Calculated properties

monoclinic ZrO2 in P21/c, Ca on Zr's site next to F on O's site, charge 0, spin 1/2, on the O site with 3 Zr at a mean 2.09 Å, about C1 symmetry, nucleus: Zr with 7 O at 2.05 to 2.30 Å, 4.03 Å from the atom with the most spin / PBEsol on HSE06 geometries (remark: this charge is never the stable one; the sign means little, as η is near 1) / quadrupole coupling eQVzz/h of ⁹¹Zr 25.0 MHz